HfSi (P63/mmc), at 1.5 GPa; PBE; volume change -1.331 %
ThRh2 (P63/mmc), at 6 GPa; r²SCAN; volume change -3.503 %
alpha-MgCl2 (R-3m), at 4 GPa; PBE+D3(BJ); volume change -11.53 %
InB₂N₂Sb (P3m1, no. 156), under 6 GPa; r2SCAN+D3(BJ); volume change -4.588 %
MgS (P63mc), at 6 GPa; PBEsol; volume change -8.260 %
lead tin sulfide Pb₄SnS₅ (I4/mmm, no. 139), under 4 GPa; PBE; volume change -6.547 %
In2GaAlS6 (P-6m2), at 0.5 GPa; r²SCAN; volume change -0.579 %
lanthanum scandium ruthenium oxide La₂ScRuO₆ (P4/mmm, no. 123), under 3 GPa; PBEsol; volume change -1.515 %
ZrPbO₂Se (P4/mmm, no. 123), under 3 GPa; PBEsol; volume change -2.700 %
Hf₂WSiO₈ (P3m1, no. 156), under 4 GPa; PBEsol; volume change -3.908 %
IrAg₂CuAl₂ intermetallic (P4̄m2, no. 115), under 4 GPa; PBEsol; volume change -3.196 %
ZrSi₄C₃Ge₂ (R3m, no. 160), under 6 GPa; PBEsol (remark: doubtful: the cells may differ in a second way, such as a distortion that only some of them made, so their differences needn't come from the stated change); volume change -4.826 %
corundum-type gallium(III) oxide, under 6 GPa; PBE; volume change -2.793 %
niobium molybdenum nitride NbMoN₂ (P3̄m1, no. 164), under 10 GPa; r²SCAN; volume change -2.728 %
magnesium zinc oxide MgZn₂O₃ (P6₃mc, no. 186), under 6 GPa; r²SCAN; volume change -3.813 %
Si₃CGe₂ (P3m1, no. 156), under 4 GPa; PBEsol; volume change -3.926 %